First-principles data

Within r²SCAN, PbMgO3 (R-3) is found to have a bulk modulus of 138 GPa.
The (110) surface of AgAlTe2 (I-42d) was studied in r²SCAN, where its surface energy equals 0.32 J/m2.
Pd₂Cu (P3̄m1, No. 164) was studied in r²SCAN, where its net magnetic moment equals 0.00 μB/atom.
rock-salt CaS (Fm-3m) was studied in G0W0 with the Bethe-Salpeter equation (from r2SCAN), where its energy of the lowest direct exciton by G0W0 and the Bethe-Salpeter equation equals 5.03 eV and its theoretical binding energy of the exciton that the optical gap counts equals 0.32 eV.
BaNd₂Sc₂O₇ (P4₂/mnm, No. 136) was studied in r²SCAN, where its volume equals 14.3 Å³/atom.
ZnMoO₄ (I4̄, No. 82) was studied in r2SCAN+U, where its density equals 2.50 g/cm³ and its energy above competing phases equals 47 meV/atom. Experimentally, ZnMoO4 (P-1) has a density of 4.34 g/cm³.
Within r²SCAN, the (10-12) surface of Ni6GeP2 (P-62c) (no spin) is found to have a surface energy of 1.36 J/m2.
Within r²SCAN, TlIO₃ (R3m, No. 160) is found to have a net magnetic moment of 0.00 μB/atom.
Cs₂Pd₄In₃Ge₂ (P3̄m1, No. 164) (non-spin-polarized) was studied in r2SCAN+rVV10, where its volume equals 27.5 Å³/atom.
Within r²SCAN, the (101̄2) Y₂CuAl₃ surface (P6₃/mmc, No. 194) is found to have a work function of 3.18 eV.
Within r2SCAN+rVV10, LiGdHg₁₆Be₂Se₂₀ (P4̄, No. 81) is found to have a density of 7.53 g/cm³, an energy above competing phases of 66 meV/atom and a cohesive energy of 2.40 eV/atom.
The (011̄) surface plane of (C₁₆H₁₇ONSe)(C₁₆H₁₇O₂N) (P1, No. 1) was studied in r2SCAN+D4, where its surface energy equals 0.09 J/m2.
SmRh4B4 (P42/nmc) was studied in r²SCAN, where its density equals 9.48 g/cm³, its energy above competing phases equals 33 meV/atom and its states at Fermi level equals 0.50 per eV per atom.
Within r²SCAN, SrCa₂Al₂N₄ (Cc, No. 9) is found to have a density of 3.69 g/cm³, an energy above competing phases of 18 meV/atom and a cohesive energy of 4.87 eV/atom.
Within r²SCAN, ordered BeTe₀.₂₅Se₀.₇₅ (I4̄2m, No. 121) is found to have a shear modulus of 52 GPa and a Young's modulus of 127 GPa.
Within HSE06, Sb₂O₅ (Pnn2, No. 34) is found to have a theoretical least direct gap of 2.66 eV, a theoretical band gap with spin-orbit coupling of 2.66 eV, a density of 6.37 g/cm³ and an energy above competing phases of 55 meV/atom. When Sb2O5 (C2/c) is measured, the density is 6.7 g/cm³. When Sb2O5 (phase not stated) is measured, the band gap is 3.0 eV (anodic passive film on the metal).
Within HSE06+D3, Sr₁₁CdSn₁₂O₂₄ (Amm2, No. 38) is found to have a volume of 19.7 Å³/atom.
Sc₁₂Co₆Pb (Im3̄, No. 204) was studied in r²SCAN, where its shear modulus equals 44 GPa and its Young's modulus equals 111 GPa.
Within r2SCAN+rVV10, Rb₂Co₃Ga₁₃ (Pmma, No. 51) is found to have a density of 6.25 g/cm³, an energy above competing phases of 49 meV/atom, a cohesive energy of 3.28 eV/atom and a states at Fermi level of 0.28 per eV per atom.
Within r²SCAN, ScTa₅O₁₄ (C2, No. 5) is found to have a shear modulus of 71 GPa and a Young's modulus of 187 GPa.
Within HSE06, HoGaO3 (P63cm) (remark: 4f levels left out) is found to have a theoretical least direct gap of 4.77 eV.
Within r²SCAN, a neutral O vacancy in Ca2PbZrO6 (R3) is found to have a change of the net moment by a vacancy of 0.00 μB.
Mg3Al4As6S8Br2 (P-3m1) was studied in r2SCAN+rVV10, where its formation energy equals -1.05 eV/atom.
omeiite (OsAs2) (Pnnm) was studied in r²SCAN, where its net magnetic moment equals 0.00 μB/atom.
Within r2SCAN+U, BiNiO₃ (R3, No. 146) is found to have a volume of 12.3 Å³/atom.
LiY₃Sc₄Si₃Te (P4/nmm, No. 129) was studied in r2SCAN, with faces that a learned potential relaxed and DFT didn't, where its formation energy of a 5 nm particle, from slabs that a learned potential relaxed and DFT didn't equals -0.623 eV per atom.
the (101̄0) ordered Ta₀.₇₅Nb₀.₂₅N surface (P6̄m2, No. 187) was studied in r²SCAN, where its surface energy equals 2.92 J/m2.
Lu6Pt14Cu7Be (P-1) was studied in r²SCAN, where its bulk modulus equals 175 GPa.
Within r²SCAN, CaPd₉Hg₂ (I4/mmm, No. 139) is found to have a bulk modulus of 138 GPa.
Within r²SCAN, the (001) CaTe₂O₅ surface (P4₂/nbc, No. 133) is found to have a surface energy of 0.57 J/m2.
Within r2SCAN+D4, Ta₃₇Se₃₀ (Pm, No. 6) (remark: the magnetic order is undecided) is found to have a net magnetic moment of 0.01 μB/atom.
Within r2SCAN+D4, the (100) surface of Si3SbAs3 (C2/m) is found to have an ionization energy of 5.05 eV.